compound & symmetry & theory & remark & formation enthalpy [eV per atom] \\
\hline
Ag5Al3 & P4/mmm & DFT-HSE06 & doubtful: it includes the strain energy of another functional's geometry & -0.03 \\
Be2CdZn3Se6 & P3m1 & PET-OMat-S (machine-learned potential) & - & -0.66 \\
VGaO$_{4}$ & C2/m, monoclinic & DFT-PBEsol & - & -2.16 \\
In$_{2}$VNb$_{5}$ & I4/mmm, tetragonal & PET-OMAD-S (machine-learned potential) & - & 0.00 \\
HfSeTe & C2/m, monoclinic & rev-vdW-DF2 & - & -1.19 \\
MoSi$_{2}$C$_{3}$ & I-4m2, tetragonal & DFT-PBEsol & - & 0.22 \\
Ba$_{4}$N$_{2}$HCl & R-3m, rhombohedral & optPBE-vdW & - & -1.12 \\
ordered Sn$_{0.6}$Ge$_{0.2}$Si$_{0.2}$ & R3m, rhombohedral & SevenNet-l3i5 (machine-learned potential) & - & 0.09 \\
ordered Sr$_{0.5}$Ca$_{0.5}$O$_{2}$ & C2, monoclinic & r2SCAN-L & - & -2.11 \\
Au$_{3}$Cu$_{2}$Ca & P6/mmm, hexagonal & vdW-DF2 & - & -0.37 \\
HgNa$_{2}$SiTe$_{4}$ & I-42m, tetragonal & MACE-MPA-0 (machine-learned potential) & - & -0.41 \\
Hf4NiAl & I422 & DFT (LDA) & - & -0.27 \\